Pd$_{3}$RuGe$_{2}$Si$_{2}$ (Pm, #6) / PBE / avg. NN distance at the Ru site (6 neighbors) 2.493 Å
IrCo$_{2}$RuSi$_{4}$ (Pm, #6) / PBEsol / avg. NN distance at the Ru site (6 neighbors) 2.413 Å